DFT results

compound, symmetry, case, method, remark, ⁶¹Ni isotropic hyperfine coupling constant a_iso [MHz]
α-Al2O3, No. 167, "Ni interstitial (Ni_i), charge +1, spin 1/2, about Ci symmetry, nucleus: Ni with 6 O at 2.01 to 2.13 Å and 2 Al at 2.18 Å, part of the defect and with the most spin", PBEsol on HSE06 geometries, "transition-metal guests' couplings missed their lab check; much of the isotropic part may be the PAW potential's error; the orbital term is left out, and may be large", 66.2
A-La2O3, -, "Ni at the La position (Ni_La), charge 0, spin 3/2, about C3v symmetry, nucleus: Ni with 4 O at 1.86 to 1.94 Å, part of the defect and with the most spin", HSE06, "transition-metal guests' couplings missed their lab check; much of the isotropic part may be the PAW potential's error; the orbital term is left out, and may be large", 56.6
zinc blende SiC, -, "Ni at the Si position (Ni_Si), 3C polytype, charge +1, spin 1/2, about C3v symmetry, nucleus: Ni with 4 C at 1.92 to 1.93 Å, part of the defect and with the most spin", HSE06, "transition-metal guests' couplings missed their lab check; much of the isotropic part may be the PAW potential's error; the orbital term is left out, and may be large", 30.4